First-principles data

Formula & Symmetry & System & Functional & Remark & Result \\
\hline
Al2O3-on-Al0.25Ga0.75N heterostructure with (0001) substrate orientation & - & Ga atom (bonded to 3 N at 1.99 to 2.12 Å and 1 Al at 2.76 Å; 1.8 Å from the defect's centre; 3.3 Å into the Al0.25Ga0.75N from the interface at the Ga face (0001) of Al0.25Ga0.75N) at an N vacancy (charge -1; 4.0 Å into the Al0.25Ga0.75N from the interface at the Ga face (0001) of Al0.25Ga0.75N) in a stack & r2SCAN ΔSCF on HSE06 geometries & atoms' shifts narrowly missed their lab check; one small model of the interface; the glass has partly ordered & Ga 2p core-level shift (CLS) from the mean binding energy inside the Al0.25Ga0.75N in the absence of the defect -1.02 eV \\
amorphous In-Ga-Zn oxide (In:Ga:Zn = 2:1:1) & - & Ga atom (neighbours O at 1.91, 1.93, 1.95 and 2.05 Å; H at 1.59 Å; nearest metal Ga at 3.00 Å; 1.59 Å from the defect) at an O vacancy holding one H (charge -1; as H on metal; the missing O was bonded to 1 In, 1 Ga and 1 Zn; nearest metals Zn at 1.5 Å, Ga at 1.8 Å, In at 2.0 Å, Ga at 2.7 Å and Zn at 3.5 Å) & r2SCAN ΔSCF & not checked against measurements; a learned potential made the glass; the structure isn't a minimum in HSE06; it may ionize in a larger cell; metals trap two of the electrons, and in HSE06 such forms are almost never as stable as charge +1; without the cell's charged background, about 0.2 eV higher per unit of positive charge & Ga 2p BE shift vs. mean Ga BE of the defect-free film -0.65 eV \\
gallium zinc oxide (amorphous, 1 Ga per 1 Zn) & - & Ga atom (neighbours O at 1.82, 1.84, 1.85 and 1.85 Å; nearest metal Ga at 2.94 Å; 2.8 Å from the defect) at interstitial H (charge +1; as a hydroxyl; nearest metals Ga at 2.4 Å, Zn at 2.7 Å, Ga at 2.8 Å, Zn at 2.8 Å and Ga at 3.4 Å) & LAK ΔSCF on r2SCAN geometries & not checked against measurements; a learned potential made the glass; without the cell's charged background, about 0.2 eV higher per unit of positive charge & Ga 2p BE shift vs. mean Ga BE of the defect-free film 0.29 eV \\
gallium zinc oxide (amorphous, 2 Ga per 1 Zn) & - & Ga atom (neighbours O at 1.80, 1.84, 1.87 and 1.88 Å; nearest metal Ga at 2.93 Å; 2.28 Å from the defect) at interstitial H (charge +1; as a hydroxyl; nearest metals Ga at 2.3 Å, Ga at 2.4 Å, Ga at 2.6 Å, Ga at 3.3 Å and Ga at 3.3 Å) & r2SCAN ΔSCF & not checked against measurements; a learned potential made the glass; without the cell's charged background, about 0.2 eV higher per unit of positive charge & Ga 2p BE shift vs. mean Ga BE of the defect-free film 0.09 eV \\
amorphous Al2O3/amorphous InGaZnO4 heterostructure & - & Ga atom (bonded to 4 O at 1.80 to 1.91 Å; 4.6 Å from the defect's centre; 4.5 Å into the amorphous InGaZnO4 from the interface) at an O vacancy with added H (charge +3; 1.6 Å into the amorphous InGaZnO4 from the interface) in a stack & r2SCAN ΔSCF on HSE06 geometries & atoms' shifts narrowly missed their lab check; one small model of the interface; includes a wider rearrangement of the stack; an unsure alignment; atoms move off their sites; the passivant doesn't stay bonded at the defect & Ga 2p core-electron binding energy shift (ΔCEBE), zeroed at the interior average of the amorphous InGaZnO4 film without the defect 0.83 eV \\
ZB gallium(III) arsenide & - & Se-Si pair (Se_As–Si_As), charge 0, atom: Ga with 1 Si at 2.37 Å, 2 As at 2.45 Å and 1 Se at 2.60 Å, 2.4 Å from the defect & PBEsol ΔSCF on r2SCAN geometries & such values missed their lab check, which had only other elements; one k-point can split like atoms by about 0.3 eV & Ga 2p binding energy shift with respect to the pristine bulk -0.04 eV \\
a-InGaZnO4 obtained at a quenching rate of 3 K ps⁻¹ & - & Ga atom (with a share of the trapped electrons; neighbours O at 1.86, 1.91 and 1.95 Å; nearest metal Ga at 2.35 Å; 1.95 Å from the defect) at an O vacancy holding one H (charge -1; as H on metal; the missing O was bonded to 3 Ga; nearest metals Ga at 1.7 Å, Ga at 2.0 Å, Ga at 2.2 Å, Ga at 3.0 Å and Zn at 3.3 Å) & r2SCAN ΔSCF & not checked against measurements; a learned potential made the glass; metals trap two of the electrons, and in HSE06 such forms are almost never as stable as charge +1; without the cell's charged background, about 0.2 eV higher per unit of positive charge & Ga 2p BE shift vs. mean Ga BE of the defect-free film -0.15 eV \\
amorphous 2:1:2 indium-gallium-zinc oxide & - & Ga atom (neighbours O at 1.81, 1.83 and 1.91 Å; H at 1.52 Å; nearest metal In at 3.01 Å; 1.52 Å from the defect) at an O vacancy with one H 3.5 Å away (charge -1; as H on metal; the missing O was bonded to 1 In, 1 Ga and 1 Zn; the metals nearest to the vacant site are Zn at 1.7 Å, In at 1.9 Å, In at 2.4 Å, Zn at 3.3 Å and In at 3.4 Å) & r2SCAN ΔSCF & not checked against measurements; a learned potential made the glass; it may ionize in a larger cell; metals trap two of the electrons, and in HSE06 such forms are almost never as stable as charge +1; without the cell's charged background, about 0.2 eV higher per unit of positive charge & Ga 2p BE shift vs. mean Ga BE of the defect-free film 0.10 eV \\
HfO2-on-GaN heterostructure with (0001) substrate orientation & - & Ga atom (bonded to 4 N at 1.90 to 1.98 Å; 1.9 Å from the defect's centre; 1.6 Å into the GaN from the interface at the N face (000-1) of GaN) at an N dangling bond (backed by three Ga) (charge -1; 0.9 Å into the GaN from the interface at the N face (000-1) of GaN) in a stack & PBEsol ΔSCF on HSE06 geometries & atoms' shifts narrowly missed their lab check; one small model of the interface & Ga 2p binding energy shift with respect to the same atom without the defect -0.67 eV; ΔEB^initial(Ga 2p) vs. the same atom without the defect -0.61 eV; contribution of final-state screening to the gallium 2p XPS shift compared with the same atom without the defect -0.06 eV \\
CuAu-I ordered InGaAs2 & P-4m2 & Ta on Ga's site, In and Ga in alternate (001) planes (the real alloy is mostly random), charge +2, atom: Ga with 4 As at 2.46 to 2.56 Å, 4.2 Å from the defect & r2SCAN ΔSCF & such values missed their lab check, which had only other elements; one k-point can split like atoms by about 0.3 eV & Ga 2p binding energy shift with respect to the pristine bulk 0.46 eV; Ga 2p initial-state CLS vs. defect-free bulk 0.48 eV; final-state contribution to the Ga 2p core-level shift relative to the perfect crystal -0.02 eV \\
SiO2 on GaN(1-100) & - & Ga atom (bonded to 3 N at 1.91 to 1.95 Å; 1.9 Å from the defect's centre; 3.5 Å into the GaN from the interface) at an N vacancy (charge +1; 4.4 Å into the GaN from the interface) in a stack & PBEsol ΔSCF on HSE06 geometries & atoms' shifts narrowly missed their lab check; one small model of the interface & Ga 2p binding energy shift with respect to the same atom without the defect 0.56 eV; ΔEB^initial(Ga 2p) vs. the same atom without the defect 0.97 eV; contribution of final-state screening to the gallium 2p XPS shift compared with the same atom without the defect -0.41 eV \\
amorphous SiO2 on amorphous InGaZnO4 & - & Ga atom (bonded to 4 O at 1.81 to 2.05 Å and 1 Cl at 2.39 Å; bonded to the added Cl; 2.4 Å into the amorphous InGaZnO4 from the interface) at an O vacancy with added Cl (charge +1; 3.3 Å into the amorphous InGaZnO4 from the interface) in a stack & HSE06 ΔSCF & atoms' shifts narrowly missed their lab check; one small model of the interface; includes a wider rearrangement of the stack & Ga 2p core-electron binding energy shift (ΔCEBE), zeroed at the interior average of the amorphous InGaZnO4 film without the defect 0.79 eV \\
amorphous Ga2O3 & - & Ga atom (with a share of the trapped electrons; neighbours O at 1.85, 1.87 and 1.90 Å; nearest metal Ga at 2.44 Å; 3.36 Å from the defect) at interstitial H (charge -1; as a hydroxyl; nearest metals Ga at 2.4 Å, Ga at 2.6 Å, Ga at 3.0 Å, Ga at 3.4 Å and Ga at 3.4 Å) & HSE06 ΔSCF on r2SCAN geometries & not checked against measurements; a learned potential made the glass; metals trap two of the electrons; includes a lasting rearrangement of the glass; without the cell's charged background, about 0.2 eV higher per unit of positive charge & Ga 2p BE shift vs. mean Ga BE of the defect-free film -1.21 eV \\
amorphous 2:3:1 indium-gallium-zinc oxide & - & Ga atom (with a share of the trapped electrons; neighbours O at 1.88, 1.88 and 1.91 Å; nearest metal In at 2.58 Å; 3.11 Å from the defect) at an O vacancy holding one H (charge -1; as H on metal; the missing O was bonded to 3 In; nearest metals In at 1.8 Å, In at 2.3 Å, In at 2.5 Å, Zn at 2.9 Å and Ga at 3.0 Å) & HSE06 ΔSCF on r2SCAN geometries & not checked against measurements; a learned potential made the glass; metals trap two of the electrons, and in HSE06 such forms are almost never as stable as charge +1; without the cell's charged background, about 0.2 eV higher per unit of positive charge & Ga 2p BE shift vs. mean Ga BE of the defect-free film -0.41 eV \\
gallium zinc oxide (amorphous, 1 Ga per 2 Zn) & - & Ga atom (neighbours O at 1.83, 1.88 and 1.89 Å; H at 1.62 Å; nearest metal Zn at 2.82 Å; 1.62 Å from the defect) at an O vacancy holding one H (charge -1; as H on metal; the missing O was bonded to 1 Ga and 3 Zn; nearest metals Ga at 1.8 Å, Zn at 2.1 Å, Zn at 2.2 Å, Zn at 2.8 Å and Zn at 3.2 Å) & HSE06 ΔSCF on r2SCAN geometries & not checked against measurements; a learned potential made the glass; metals trap two of the electrons, and in HSE06 such forms are almost never as stable as charge +1; without the cell's charged background, about 0.2 eV higher per unit of positive charge & Ga 2p BE shift vs. mean Ga BE of the defect-free film 0.21 eV \\
pseudomorphic Al0.25Ga0.75N/GaN(0001) & - & Ga atom (bonded to 1 H at 1.84 Å and 4 N at 1.97 to 2.04 Å; bonded to the added H; 4.2 Å into the Al0.25Ga0.75N from the interface at the Ga face (0001) of GaN) at interstitial H (charge -1; 4.8 Å into the Al0.25Ga0.75N from the interface at the Ga face (0001) of GaN) in a stack & r2SCAN ΔSCF on HSE06 geometries & atoms' shifts narrowly missed their lab check; one small model of the interface; the alloy is an ordered stand-in; includes this model's interface dipole & Ga 2p core-level shift (CLS) from the mean binding energy inside the GaN in the absence of the defect -0.58 eV \\
indium gallium oxide (amorphous, 1 In per 5 Ga) & - & Ga atom (neighbours O at 1.86, 1.89 and 1.93 Å; H at 1.53 Å; nearest metal Ga at 3.12 Å; 1.53 Å from the defect) at interstitial H (charge -1; as H on metal; nearest metals Ga at 1.5 Å, Ga at 2.7 Å, Ga at 2.8 Å, Ga at 2.9 Å and Ga at 3.1 Å) & r2SCAN ΔSCF & not checked against measurements; a learned potential made the glass; usually not the lowest form at this charge; without the cell's charged background, about 0.2 eV higher per unit of positive charge & Ga 2p BE shift vs. mean Ga BE of the defect-free film -0.18 eV \\
amorphous In-Ga-Zn oxide (In:Ga:Zn = 1:2:1) & - & Ga atom (neighbours O at 1.83, 1.84, 1.85, 1.99 and 2.08 Å; nearest metal Ga at 2.86 Å), defect-free, quenched sample 6 & r2SCAN ΔSCF & not checked against measurements; a learned potential made the glass & Ga 2p BE shift vs. mean Ga BE of the defect-free film -0.33 eV \\
amorphous In-Ga-Zn oxide (In:Ga:Zn = 1:3:2) & - & Ga atom (neighbours O at 1.87, 1.91, 1.94 and 1.96 Å; H at 1.82 Å; nearest metal Zn at 3.11 Å; 1.82 Å from the defect) at interstitial H (charge -1; as H on metal; nearest metals Ga at 1.8 Å, In at 2.1 Å, Ga at 2.5 Å, Zn at 2.6 Å and Ga at 2.6 Å) & r2SCAN ΔSCF & not checked against measurements; a learned potential made the glass; usually not the lowest form at this charge; without the cell's charged background, about 0.2 eV higher per unit of positive charge & Ga 2p BE shift vs. mean Ga BE of the defect-free film -0.60 eV \\
amorphous 3:2:1 indium-gallium-zinc oxide & - & Ga atom (neighbours O at 1.86, 1.87, 1.99 and 2.04 Å; H at 1.67 Å; nearest metal Zn at 2.85 Å; 1.67 Å from the defect) at interstitial H (charge -1; as H on metal; nearest metals Ga at 1.7 Å, Zn at 1.7 Å, Ga at 2.4 Å, In at 2.9 Å and In at 2.9 Å) & r2SCAN ΔSCF & not checked against measurements; a learned potential made the glass; usually not the lowest form at this charge; without the cell's charged background, about 0.2 eV higher per unit of positive charge & Ga 2p BE shift vs. mean Ga BE of the defect-free film -0.31 eV \\
quartz (silicon dioxide) & P3_221, no. 154 & Ga-Na pair (Ga_Si–Na_i), charge 0, atom: Ga with 4 O at 1.78 to 1.85 Å, part of the defect & r2SCAN ΔSCF & such values missed their lab check, which had only other elements & Ga 2p core-level shift with respect to Ga_Si in the -1 charge state 1.24 eV; Ga 2p BE shift due to initial-state effects, relative to the Ga-on-Si defect at q = -1 1.26 eV; final-state contribution to the Ga 2p core-level shift relative to Ga on the Si site in charge state -1 -0.02 eV \\
indium gallium oxide (amorphous, 1 In per 1 Ga) & - & Ga atom (neighbours O at 1.83, 1.83, 1.85 and 1.85 Å; nearest metal Ga at 3.09 Å), quenched structure 5, no defects & HSE06 ΔSCF on r2SCAN geometries & not checked against measurements; a learned potential made the glass & Ga 2p BE shift vs. mean Ga BE of the defect-free film -0.04 eV \\
amorphous HfO2/amorphous InGaZnO4 heterostructure & - & Ga atom (bonded to 5 O at 1.85 to 2.20 Å; 3.3 Å from the defect's centre; 4.1 Å into the amorphous InGaZnO4 from the interface) at interstitial H (charge +1; 6.8 Å into the amorphous InGaZnO4 from the interface) in a stack & r2SCAN ΔSCF on HSE06 geometries & atoms' shifts narrowly missed their lab check; one small model of the interface & Ga 2p core-electron binding energy shift (ΔCEBE), zeroed at the interior average of the amorphous InGaZnO4 film without the defect 0.58 eV \\
alpha-aluminium oxide & - & Ga-Y pair (Ga_Al–Y_Al), charge 0, atom: Ga with 6 O at 1.92 to 2.04 Å, part of the defect & r2SCAN ΔSCF & such values missed their lab check, which had only other elements & Ga 2p core-level shift with respect to Ga_Al in the 0 charge state -0.16 eV; Ga 2p BE shift due to initial-state effects, relative to the Ga-on-Al defect at q = 0 -0.15 eV; final-state contribution to the Ga 2p core-level shift relative to Ga on the Al site in charge state 0 -0.01 eV \\